Calculated properties

Q: What does DFT-r2SCAN give for Ti₁₀ScAs₁₂ (R3m)?
A: The density is 5.69 g/cm³, the energy above competing phases is 38 meV/atom, the cohesive energy is 4.73 eV/atom and the states at Fermi level is 0.57 per eV per atom.

Task: estimate the DFT-r2SCAN result for BaRh2 (Fd-3m).
Answer: volume 20.3 Å³/atom